compound & space group & system & method & remark & result \\
\hline
La12Fe6Sb & Im-3 & - & r2SCAN & - & shear modulus 13 GPa; Young's modulus 36 GPa \\
TiCrIr2 & I4/mmm & - & PBEsol & - & largest atomic moment 2.03 μB; magnetisation 0.00 T; size of the spin polarisation at Fermi level 0.00 %; lead of parallel spins over the best other order -82 meV per magnetic atom \\
Ga2GeO5 & P-1 & no spin & r2SCAN & - & theoretical least direct gap 2.06 eV \\
ZrTi3Mn6Cu2 & P3m1 & - & r2SCAN & - & density 6.25 g/cm³; cohesive energy 4.03 eV/atom; states at Fermi level 0.417 per eV per atom \\
FeNbTe & F-43m & - & r2SCAN+rVV10 & - & shear modulus 54 GPa; Young's modulus 145 GPa \\
Fe3GaO6 & Pna2_1 & - & r2SCAN+U & - & density 5.22 g/cm³; energy above competing phases 15 meV/atom \\
LiCoBr2F & P2_1/m & - & r2SCAN+U & the magnetic order is undecided & magnetic moment 0.30 μB/atom \\
KCaAl2F9 & C2221 & - & r2SCAN & - & shear modulus 34 GPa; Young's modulus 84 GPa \\
In4WO5 & P21/c & - & r2SCAN+rVV10 & - & volume 16.8 Å³/atom \\
Zn3Sn3P4 & P-4m2 & - & r2SCAN+rVV10 & - & formation energy -0.18 eV/atom \\
Zn3GaN3 & P21/c & - & r2SCAN & - & theoretical band gap 0.26 eV \\
Zn3MoO5 & P1 & - & r2SCAN & the magnetic order is undecided & largest atomic moment 0.71 μB; magnetisation 0.03 T; size of the spin polarisation at Fermi level 81 %; lead of parallel spins over the best other order -4 meV per magnetic atom \\
AlMo(BO3)2 & Pnn2 & - & r2SCAN+U & - & largest atomic moment 1.78 μB; magnetisation 0.00 T; lead of parallel spins over the best other order -4 meV per magnetic atom \\
V4CP2 & P-62m & - & PBEsol+DMFT at 600 K with a fixed double counting & - & magnetic ions' share of the states at the poorer edge of the gap by DMFT, taken as 0 if there is no gap or a wide band sets it 0.00 % \\
Li3Mg2OsO6 & Fddd & - & HSE06 & - & magnetic moment 0.00 μB/atom \\
Mn2GaGe & I4/mmm & (213) surface & r2SCAN & - & surface energy 0.96 J/m2 \\